Simulation summary

rev-vdW-DF2 predicts that the band of the rock of CH3 bonded to N (mixed with the antisymmetric N-C stretch of CH3 bonded to N; the 3rd highest in wavenumber of 3 such; 2 modes per cell) at the reacting site after the step Hf-O-H* + Hf(NMe2)4 → Hf-O-Hf(NMe2)3* + HNMe2 (earlier: HfCl4 binds at O-H and loses Cl as HCl, then H2O replaces the grafted group's Cl with OH, releasing HCl (three times)) on α-cristobalite SiO2(101) with a single-silanol density of 4.9 nm⁻² (A_cell = 1.6 nm²) (remark: not checked against measurements; the product may have lower forms) has an out-of-plane IR intensity per cell of 6.6 km/mol. GGA-PBEsol predicts that the band of the Hf-O stretch of O bonded to Hf and Si (mixed with the motion of the slab's own bonds; one mode per cell) at the reacting site after the step O-H* + Hf(NMe2)4 → O-Hf(NMe2)3* + HNMe2 on Si0.5Ge0.5(100), with OH on each dimer's Si and H on its Ge, on alternate sides of the row (1.2 nm² cell) (remark: not checked against measurements; one random arrangement of the alloy; the product may have lower forms; rough, from few k-points) has an in-plane IR intensity per cell (x + y) of 11 km/mol.